crystal; space group; case; method; result
MgScAuCu; F-43m; -; DFT (PBEsol); "lowest ω_opt(Γ) (< 0 if imaginary) 81.90 cm-1; λep 0.411; average distance an electron travels between collisions at room temperature 6.549 nm"
TiNbMn2; P4/mmm; -; PET-OMat-S (machine-learned potential); lowest ω_opt(Γ) (< 0 if imaginary) 131.8 cm-1
ScZrN2; P4/mmm; uniaxially strained by -1.5% along [110], zero transverse strain; HISS; lowest ω_opt(Γ) (< 0 if imaginary) 256.2 cm-1
NiCu3Ga2; P-3m1; -; DFT (r2SCAN); lowest ω_opt(Γ) (< 0 if imaginary) 57.55 cm-1
Ba2SiGeO6; Fm-3m; -; rigid-ion Morse (force field); lowest ω_opt(Γ) (< 0 if imaginary) -63.99 cm-1
ThCr2Si2-type LaNi2As2; -; under biaxial strain of +0.75% in the (001) plane; DFT (r2SCAN); lowest ω_opt(Γ) (< 0 if imaginary) -30.93 cm-1
Al5Sb3O3; Pmm2; -; hybrid DFT (HSE06); lowest ω_opt(Γ) (< 0 if imaginary) -122.6 cm-1
HfIn3N4; Pm-3m; under biaxial strain of -0.8% in the (110) plane; hybrid DFT (HSE06); lowest ω_opt(Γ) (< 0 if imaginary) 108.0 cm-1
ordered Ta0.5Nb0.5C; P-6; -; PET-MAD-S 1.6 (machine-learned potential); lowest ω_opt(Γ) (< 0 if imaginary) 139.3 cm-1
Mn2RhGe; P4/mmm; -; hybrid DFT (HSE06); lowest ω_opt(Γ) (< 0 if imaginary) 122.5 cm-1
Ti3Au; P4/mmm; under biaxial strain of -1% in the (001) plane; PET-OMAD-S (machine-learned potential); lowest ω_opt(Γ) (< 0 if imaginary) 98.47 cm-1
Ga4BAs4Sb; R3m; -; DFT (PBEsol); lowest ω_opt(Γ) (< 0 if imaginary) 37.82 cm-1